According to r2SCAN+rVV10, the (0 0 1) surface plane of NaTeF<sub>5</sub> (sodium pentafluorotellurate(IV)) (Pnma) has a γ<sub>surf</sub> of 0.34 J/m^2.